DFT results

| crystal | system | functional | remark | thermochemical threshold energy at 0 K [eV] |
|---|---|---|---|---|
| electron-impact ion-pair formation from gas-phase ScF2 giving ScF⁺ and F⁻ | - | ωB97M-V//ωB97X-D3(BJ) | not checked against measurements; unsure, as CCSD(T) disagrees | 9.49 |
| the gas-phase dissociative ionization e⁻ + SiCl2(NEt2) → SiCl2 + NEt2⁺ (rearranged) + 2 e⁻ | - | r2SCAN-D4//ωB97X-D3(BJ) | not checked against measurements | 7.56 |
| gas-phase ion-pair formation e⁻ + SiMeCl2 → SiMeCl⁺ + Cl⁻ + e⁻ | - | CCSD(T)//ωB97X-D3(BJ) | not checked against measurements | 8.40 |
| gas-phase dissociative electron attachment e⁻ + SiF2(NEt2) → SiF2 + NEt2⁻ | - | PBE0-D3(BJ)//ωB97X-D3(BJ) | not checked against measurements | 1.50 |
| gas-phase dissociative ionization e⁻ + AlMe2(SiH3) → AlMe(SiH3) + CH3⁺ + 2 e⁻ | - | PBE0-D3(BJ)//ωB97X-D3(BJ) | not checked against measurements | 13.29 |
| the gas-phase dissociative electron attachment e⁻ + Nb(SH)2 → Nb(SH) + SH⁻ | - | ωB97M-V//ωB97X-D3(BJ) | not checked against measurements | 1.43 |
| the gas-phase dissociative ionization e⁻ + SiMe2(OH) → SiMe2⁺ + OH + 2 e⁻ | - | ωB97M-V//ωB97X-D3(BJ) | not checked against measurements | 11.92 |
| electron-impact ionization of InH3(NH3)(g) with fragmentation (ion: InH3⁺ as weakly associated fragments, neutral: NH3, outgoing electrons: 2) | - | CCSD(T)//ωB97X-D3(BJ) | not checked against measurements | 10.34 |
| process GaI3(g) + e⁻ → GaI2(g) + I⁺(g) + 2e⁻ | - | ωB97M-V//ωB97X-D3(BJ) | not checked against measurements | 13.00 |
| reaction CFBr(g) + e⁻ → CF⁺(g) + Br(g) + 2e⁻ | - | CCSD(T)//ωB97X-D3(BJ) | - | 11.72 |
| electron-impact ion-pair formation from gas-phase CHF2OCH3 giving CHF2OCH2⁺ and H⁻ | parent molecule: difluoromethyl methyl ether | PBE0-D3(BJ)//ωB97X-D3(BJ) | not checked against measurements | 11.35 |
| electron-induced cleavage of a free SnF(NH2)2 molecule into neutral SnF(NH2), the NH2⁺ fragment ion and 2 outgoing electrons | - | PBE0-D3(BJ)//ωB97X-D3(BJ) | not checked against measurements | 12.26 |
| the gas-phase dissociative ionization e⁻ + GaCl3(thf) → GaCl2(thf) + Cl⁺ + 2 e⁻ | thf: tetrahydrofuran | ωB97M-V//ωB97X-D3(BJ) | not checked against measurements | 17.48 |
| gas-phase dissociative electron attachment e⁻ + IrMeCl2 → IrMeCl⁻ (rearranged) + Cl | - | ωB97M-V//ωB97X-D3(BJ) | not checked against measurements; unsure, as CCSD(T) disagrees; a ground state's spin is unsure | 1.33 |
| the gas-phase dissociative electron attachment e⁻ + Al(CF3)3 → Al(CF3)2⁻ + CF3 | - | ωB97M-V//ωB97X-D3(BJ) | not checked against measurements | 0.61 |
| gas-phase dissociative electron attachment e⁻ + SiMe2(NCO) → SiMe2 + NCO⁻ | - | B2GP-PLYP-D3(BJ)//ωB97X-D3(BJ) | not checked against measurements | 0.66 |